{"compound": "Ba2Nb2O7", "space_group": "C2/m", "system": "Ca substituting for Ba, 1 in 6", "method": "HISS+SOC", "theoretical widest band gap in the vicinity of the Fermi level [eV]": 6.500, "theoretical E_LUMO − E_HOMO [eV]": 6.500}
{"compound": "W2MoCrN4 (11-20) surface", "space_group": "P-6m2", "system": "7.0 Å thick film", "method": "MS-B86bl", "DOS near EF (about ±0.2 eV) [states/eV per atom]": 0.516}
{"compound": "Hf3RuCu2", "space_group": "P4/mmm", "system": "neutral Hf vacancy (next to 8 Cu), 24-atom cell", "method": "SG4", "DOS near EF (about ±0.4 eV) [states/eV per atom]": 0.765}
{"compound": "VPt3S3Se5", "space_group": "Cm", "method": "rVV10", "atomic volume [Å3/atom]": 21.1}
{"compound": "HfCuGaAl", "space_group": "Pmmm", "system": "In substituting for Ga, 1 in 8", "method": "SevenNet-l3i5 (machine-learned potential)", "substitutional energy [eV]": 0.88}
{"compound": "ordered Cs0.75Rb0.25Se3", "space_group": "P1", "method": "PET-OMat-S (machine-learned potential)", "arithmetic mean of the Voigt and Reuss shear moduli [GPa]": 3.33, "Hill Young's modulus EH [GPa]": 8.74, "maximum zone-centre phonon frequency ω_max of the modelled cell [cm⁻¹]": 255.0, "excess enthalpy over a mechanical mixture of P-1 CsSe3 and P-1 RbSe3 [meV/atom]": 0.321, "Poisson's ratio (Voigt–Reuss–Hill average)": 0.311, "longitudinal sound velocity vl (polycrystalline) [km s⁻¹]": 1.765}
{"compound": "TiV2Ir (110) surface", "space_group": "Ama2", "system": "5.9 Å thick film", "method": "HSE06", "DOS near EF (about ±0.2 eV) [states/eV per atom]": 0.738}
{"compound": "CoNi3CuAl5", "space_group": "P4mm", "method": "r²SCAN", "DOS near EF (about ±0.4 eV) [states/eV per atom]": 0.350, "spin polarization P close to the Fermi level [%]": 2.09, "largest single-site spin moment (m_max) [Bohr magnetons]": 0.800}
{"compound": "CaMg14Zr", "space_group": "P4/mmm", "system": "neutral O interstitial defect, supercell size: 32 atoms", "method": "HSE06", "DOS near EF (about ±0.4 eV) [states/eV per atom]": 0.465}
{"compound": "CrPd2O6", "space_group": "C2/m", "system": "sheet, 1 layer", "method": "HISS", "total magnetic moment per atom [μB/atom]": 0.22}
{"compound": "stishovite (silica)", "space_group": "P42/mnm", "system": "As at the Si position, 1 out of 8", "method": "PBEsol+D3", "remark": "doubtful: it includes the strain energy of another functional's geometry", "substitutional energy [eV]": 7.32}
{"compound": "ordered HfS0.5Se1.5", "space_group": "Pmn21", "system": "2D sheet, 1L", "method": "HISS", "E_vac − E_CBM [eV]": 4.87}
{"compound": "Ta3W3B4", "space_group": "C2", "system": "neutral B vacancy (site 2 of 3), supercell size: 30 atoms", "method": "PBEsol", "DOS near EF (about ±0.4 eV) [states/eV per atom]": 0.303}
{"compound": "CaMg2P2O8 (10-11) surface", "space_group": "P-3", "system": "11.5 Å thick film", "method": "HSE06", "surface energy per unit area [J m-2]": 0.55}
{"compound": "BaSrZrS2Te2", "space_group": "Cmcm", "method": "N12", "ΔEf [eV atom⁻¹]": -1.55}
{"compound": "Al12Si (001) surface", "space_group": "Im-3", "system": "3.8 Å thick film", "method": "r2SCAN+D3(BJ)", "workfunction [eV]": 4.01}